## Ti₂BiLiO₆ (R3), -2% biaxial strain in the (0001) plane
r2SCAN meta-GGA results
lattice parameter a: 5.276 Å
c-axis length: 13.84 Å
D_calc: 6.089 g cm⁻³
mean distance to the closest neighbouring atom: 1.929 Å
shortest Bi nearest-neighbour distance: 2.342 Å
longest center-to-vertex distance in the Bi coordination polyhedron: 2.357 Å

## Mo₃Ti₃C₂N₄ (P3̄m1), +3.6% shear strain between [11-20] and [1-100]
r2SCAN meta-GGA results
mean distance to the closest neighbouring atom: 2.151 Å
shortest N nearest-neighbour distance: 2.157 Å
longest center-to-vertex distance in the N coordination polyhedron: 2.206 Å

## AlCsSTe (Pmm2)
r2SCAN meta-GGA results
D_calc: 3.718 g cm⁻³
mean distance to the closest neighbouring atom: 2.664 Å
lattice parameter a: 3.925 Å
length of lattice vector b: 4.290 Å
c-axis length: 8.477 Å
Cs-site bond length averaged over the 4 nearest neighbours: 3.518 Å

## Na₄SeSO₈ (F222), -2.4% uniaxial strain along [100]
r2SCAN+D3(BJ) results
electron effective mass: 0.65 m_e

## ReMo₂WS₈ (Cm), -4.5% uniaxial strain along [010], other dimensions held
r2SCAN+D3(BJ) results
near-Fermi-level density of states (DOS, window half-width ≈ 0.4 eV): 0.196 states/eV per atom
ΔE vs. the undeformed cell: 25.30 meV/atom
σ (uniaxial, tension positive): -10.90 GPa

## β-Cr2N (P-31m)
DFT (PBEsol) results
near-Fermi-level density of states (DOS, window half-width ≈ 0.2 eV): 1.013 states/eV per atom

## ZrHfPb₂O₆ (P4/mmm)
DFT (PBE) results
calculated E_g: 2.4 eV

## Sr₂NaSiCl (P4mm)
PET-MAD-S 1.6 (machine-learned potential) results
G_VRH: 10.48 GPa
E_Hill: 26.29 GPa
elastic modulus C11: 59.44 GPa
elastic modulus C12: 5.19 GPa
elastic modulus C13: 1.83 GPa
elastic modulus C33: 31.89 GPa